Simulation summary

HSE06 hybrid DFT gives the (100) surface of triclinic CaCrP<sub>2</sub>O<sub>7</sub> in P-1 (outermost layer O, subsurface O, O and Ca, from the bulk band edges) an EA of 1.83 eV.
r2SCAN meta-GGA predicts that the (001) surface of monoclinic LaCO in C2/m (outermost layer O, subsurface La, from the bulk band edges) has an EA of 2.04 eV.